scalar-relativistic ωB97M-V run on Ni + Tc system (two neutral atoms in free space), ΔE = E_pair − ΣE_atom, lowest electronic state identified (remark: not checked against measurements) finished: E_int at R = 0.7 Å = 546.3 eV, E_int at R = 0.8 Å = 308.4 eV, E_int at R = 0.9 Å = 181.5 eV, E_int at R = 1 Å = 108.9 eV, E_int at R = 1.1 Å = 65.57 eV, E_int at R = 1.2 Å = 39.33 eV
HSE06 on r2SCAN geometries run on amorphous ternary oxide containing indium and zinc in a mole ratio of 2 to 1, In atom (bonded to 5 O; 4.00 Å from the defect) at an O vacancy holding one H (charge +1; as H on metal; the missing O was bonded to 3 In and 1 Zn; nearest metals Zn at 2.2 Å, In at 2.2 Å, In at 2.3 Å, In at 2.3 Å and Zn at 3.4 Å) (remark: such values missed their lab check, which had only other elements; a learned potential made the glass) finished: C_Q(¹¹⁵In) = -88 MHz
r2SCAN+rVV10//rev-vdW-DF2 run on Ta(CH₃)₃Cl(a) → Ta(CH₃)₃(a) + Cl(a) on the Al-terminated (110) face of Al₃Ta (remark: this method puts whole depositions too far uphill) finished: ΔE of reaction with adsorbates at infinite separation = 0.39 eV
HISS run on O vacancy with added 2 H near the interface of amorphous SiO₂ on amorphous InGaZnO₄ (model 2), at a depth of 0.5 Å in amorphous InGaZnO₄ from interface 1 (remark: one site in one model; includes a wider rearrangement of the stack; a lower structure may be missing; the passivant doesn't stay bonded at the defect; a nearby site is lower; a lower state of another sort isn't counted; an unsure charge correction; not checked against measurements) finished: −ΔE for the capture of 2 free H atoms, E_F at the VBM of a-InGaZnO₄ = 11.10 eV, total binding energy with respect to 2 isolated H atoms (positive = stable), Fermi level at the middle of the a-InGaZnO₄ band gap = 7.55 eV